AgZrHf in #129, substitutional Zn impurity at the Ag site, 1-in-8 replacement / GGA-PBEsol / energy of substitution -0.19 eV
Sn2Zn2PSb3 in #5, substitutional In impurity at the Zn site, 1-in-8 replacement / DFT-LDA (remark: doubtful: it includes the strain energy of another functional's geometry) / energy of substitution 0.42 eV
Ca5SrS6 in #12, substitutional Se impurity at the S site (site 1 of 2), 1-in-18 replacement / r²SCAN / energy of substitution 0.37 eV
BiSnCu2Au2 in #107, substitutional Ag impurity at the Au site (next to 1 Au, 4 Bi, 4 Cu and 1 Sn), 1-in-10 replacement / PET-OMat-S (machine-learned potential) / energy of substitution 0.38 eV
trilayer nickelate La438, substitutional P impurity at the Ni site (site 2 of 2), 1-in-6 replacement / GGA-PBEsol (remark: doubtful) / energy of substitution 0.21 eV
FeCo2NiB4 in Pm, Al substituting for B (site 3 of 4), 1 in 16 / r2SCAN+rVV10 / energy of substitution 2.29 eV
PtCoF6 in #148, substitutional Ga impurity at the Co site, 1-in-4 replacement / SCAN+rVV10 (remark: doubtful: it includes the strain energy of another functional's geometry) / energy of substitution -0.78 eV
In4N3P in P3m1, Cd substituting for In (site 2 of 4), 1 in 16 / GGA-PBEsol (remark: doubtful) / energy of substitution 0.80 eV